Compound & Case & Theory & Departing fragment's kinetic energy normal to the surface at 109.73 fs [eV] & Departing fragment's kinetic energy normal to the surface at 139.9 fs [eV] & Departing fragment's kinetic energy normal to the surface at 172.9 fs [eV] & Departing fragment's kinetic energy normal to the surface at 211.9 fs [eV] & Departing fragment's kinetic energy normal to the surface at 259.9 fs [eV] & Departing fragment's kinetic energy normal to the surface at 307.9 fs [eV] \\
\hline
chlorinated m-HfO$_{2}$(-111) with 2.3 terminal Cl and 6.9 bridging Cl per nm² & recoil ejection of HfCl from the surface, kick along the outward normal to the group HfCl as a whole, which has 5 Hf-O and 1 Hf-Cl bonds to the surface and whose Hf lies 2.30 Å below the highest atom, 1.31 nm² cell at 0 K, one trajectory after a recoil of 22.82 eV, the departing fragment being the kicked atoms with any ligands that hung on them, less any that have broken away & r2SCAN molecular dynamics & 3.70 & 2.77 & 2.27 & 1.59 & 1.07 & 1.27 \\